{"compound": "H in place of one Si atom 2.6 Å below the Si/Ti-terminated Ti5Si3(0001) surface", "system": "H sits at the side of the vacancy, whose formation is included", "method": "rev-vdW-DF2", "h_H above the clean-surface top atomic plane [Å]": -2.98, "distance of H from the ideal lattice position [Å]": 1.07, "H–Ti nearest-neighbour distance [Å]": 1.96, "AIM atomic charge q_H [e]": -0.72, "maximum host-atom displacement [Å]": 0.90}
{"compound": "H in place of one Pd atom 4.5 Å below the Pd(111) surface", "system": "H sits at the side of the vacancy, whose formation is included", "method": "rev-vdW-DF2", "h_H above the clean-surface top atomic plane [Å]": -3.15, "distance of H from the ideal lattice position [Å]": 1.36, "H–Pd nearest-neighbour distance [Å]": 1.79, "AIM atomic charge q_H [e]": 0.00, "maximum host-atom displacement [Å]": 0.08}
{"compound": "H substituting for one Ru atom at a depth of 3.0 Å in Ru(10-10)", "system": "H sits at the side of the vacancy, whose formation is included", "method": "rev-vdW-DF2", "h_H above the clean-surface top atomic plane [Å]": -4.14, "distance of H from the ideal lattice position [Å]": 1.18, "H–Ru nearest-neighbour distance [Å]": 1.86, "AIM atomic charge q_H [e]": -0.14, "maximum host-atom displacement [Å]": 0.05}
{"compound": "H_Si defect 2.6 Å beneath the Si-terminated MnP-type RhSi(011) surface", "system": "axes b < a < c", "method": "rev-vdW-DF2", "h_H above the clean-surface top atomic plane [Å]": -2.42, "distance of H from the ideal lattice position [Å]": 0.70, "H–Rh nearest-neighbour distance [Å]": 1.80, "AIM atomic charge q_H [e]": -0.10, "maximum host-atom displacement [Å]": 1.00}
{"compound": "H in place of one Si atom in the top plane of the Si-terminated ZrSi2(021) surface", "system": "axes c < a < b, H sits at the side of the vacancy, whose formation is included", "method": "rev-vdW-DF2", "h_H above the clean-surface top atomic plane [Å]": 0.01, "distance of H from the ideal lattice position [Å]": 1.81, "H–Zr nearest-neighbour distance [Å]": 2.07, "AIM atomic charge q_H [e]": -0.54, "maximum host-atom displacement [Å]": 0.19}
{"compound": "substitutional H at the Si site 4.2 Å below the Ru/Si-terminated CsCl-type RuSi(110) surface", "system": "H sits at the side of the vacancy, whose formation is included", "method": "rev-vdW-DF2", "h_H above the clean-surface top atomic plane [Å]": -3.77, "distance of H from the ideal lattice position [Å]": 0.96, "H–Ru nearest-neighbour distance [Å]": 1.73, "AIM atomic charge q_H [e]": -0.09, "maximum host-atom displacement [Å]": 0.12}
{"compound": "H in place of one Rh atom 4.5 Å below the stepped Rh(211) surface", "system": "H sits at the side of the vacancy, whose formation is included", "method": "rev-vdW-DF2", "h_H above the clean-surface top atomic plane [Å]": -5.13, "distance of H from the ideal lattice position [Å]": 1.21, "H–Rh nearest-neighbour distance [Å]": 1.81, "AIM atomic charge q_H [e]": -0.06, "maximum host-atom displacement [Å]": 0.08}
{"compound": "subsurface hydrogen occupying an interstitial position in Mo(100)", "system": "1.3 H atoms/nm², most stable site 2.15 to 4.3 Å deep", "method": "rev-vdW-DF2", "h_H above the clean-surface top atomic plane [Å]": -4.58, "H–Mo nearest-neighbour distance [Å]": 1.83, "AIM atomic charge q_H [e]": -0.48}